GGA-PBEsol predicts that Fe4Be3Si [I4/mcm] has a maximum local moment m_max of 1.40 μ_B, a volume magnetization μ_0M of 0.82 T, a Fermi-level spin polarization magnitude of 25 % and a lowest energy among non-FM spin configurations, referenced to FM of 15 meV per magnetic atom.